InSb (F-43m) with Si on 6.25% of the Sb sites (9.0×10²⁰ cm⁻³), periodic array of neutral dopants, at the undoped r2SCAN+rVV10 lattice, no spin-orbit coupling by DFT (r2SCAN) (remark: not checked against measurements) => number of valence-band holes per acceptor 1
Tl-doped Si3Ge (P-4m2, 1.5×10²¹ cm⁻³, 12.5% of Ge sites substituted), ordered alloy, periodic array of neutral dopants, at the undoped r2SCAN lattice, no spin-orbit coupling by HSE06 on r²SCAN geometries (remark: not checked against measurements) => number of valence-band holes per acceptor 1, calculated band gap Eg of the undoped host 0.905 eV